Calculated properties

PBE run on Fe8Nd3P8Pr (space group P4/mmm) finished: lattice parameter a = 3.821 Å, cell parameter along the c axis = 20.86 Å
PBE run on AlO4ScZn (space group R3m), -1.5% (0001) biaxial strain finished: calculated smallest direct gap = 3.558 eV
HSE06@PBE run on O4SiSn (space group P-421m) finished: calculated smallest direct gap = 3.581 eV
r2SCAN run on Cd4HfO8Sn (space group P2/m), at 2.5 GPa finished: lattice parameter a = 5.554 Å, unit cell dimension b = 3.196 Å, cell parameter along the c axis = 9.999 Å, crystallographic density Dx = 8.187 g/cm³, average nearest-neighbor distance ⟨dNN⟩ = 2.126 Å, minimum first-shell distance around Cd = 2.244 Å
MACE-MPA-0 (machine-learned potential) run on O6PbSc2Zr (space group P21/c) finished: formation energy per atom = -2.94 eV atom⁻¹
PBEsol run on matlockite (PbFCl) (space group P4/nmm) finished: softest optical mode frequency at q = 0 (negative if unstable) = 44.95 cm-1, mean clamped-ion dielectric constant = 4.802, direction-averaged n(0) = 2.191, double refraction (ne − no) = -0.136 [experimental value: refractive index 2.1 (matlockite, at 589 nm)]
PBE+D3(BJ) run on WV2ReS8 (space group P-6m2) finished: spin polarization P close to the Fermi level = -6.61 %
PBE run on HfO4Ti (space group P2/c) finished: lattice parameter a = 4.772 Å, unit cell dimension b = 5.617 Å, cell parameter along the c axis = 5.080 Å, crystallographic density Dx = 7.087 g/cm³, average nearest-neighbor distance ⟨dNN⟩ = 1.944 Å, conventional-cell β = 92.28 deg [experimental value: HfO4Ti (Pbcn): density 7.21 g/cm³]
r2SCAN run on CdCoS2Sb2 (space group Pm) (remark: doubtful: it includes the strain energy of another functional's geometry) finished: formation energy per atom = -0.22 eV atom⁻¹
PBEsol run on La3N3O4Ti2 (space group I-4m2), -1.5% (001) biaxial strain finished: average electron effective mass = 0.41 m_0
HSE06 run on GeSi (space group P3m1), at 3 GPa finished: calculated smallest direct gap = 1.239 eV
PBEsol run on Co8NbTa3 (space group R3m), ferromagnetically ordered finished: electronic density of states near the Fermi level (within about 0.4 eV) = 1.427 states/eV per atom, spin polarization P close to the Fermi level = -6.28 %, largest on-site spin moment = 0.223 μB
rev-vdW-DF2 run on GeO8SiW2 (space group Pmmm), +2.25% shear deformation between [001] and [100] finished: electronic density of states near the Fermi level (within about 0.4 eV) = 0.317 states/eV per atom, strain energy Es = 2.167 meV/atom, tangential stress = 3.027 GPa
SevenNet-l3i5 (machine-learned potential) run on CrN (space group I4/mmm), +1% [001] uniaxial strain finished: strain energy Es = 0.076 meV/atom, σ (uniaxial, tension positive) = 0.268 GPa
PBE run on CuSn4P3 (space group P-6m2), at 1 GPa finished: electronic density of states near the Fermi level (within about 0.2 eV) = 0.454 states/eV per atom
PBE run on rhombohedral BaO3Ti, +1.6% (10-10) biaxial strain finished: softest optical mode frequency at q = 0 (negative if unstable) = 147.6 cm-1